- ZnTe0.889S0.111 (F-43m), random alloy: r2SCAN+rVV10 average first-neighbour Zn–Te interatomic distance 2.63 Å, average first-neighbour Zn–S interatomic distance 2.39 Å